DFT results

With r²SCAN on r²SCAN+rVV10 geometries, we obtain for a C atom (in a molecule with no bond to the surface; bonded to 3 H and N) of intact adsorbed MeNH2 on amorphous SiO2 with 4.1 OH per nm² (coverage 0.69 per nm²) (remark: one small patch, and a learned potential made the glass; the surface is metastable, as it has a lower form) a Bader charge of C (ground state) of 0.32 e, a Bader charge of C (with the core hole, counting its charge) of -0.76 e and an adsorbate's gain of Bader electrons with the core hole (which overstates the charge transfer) of 0.08.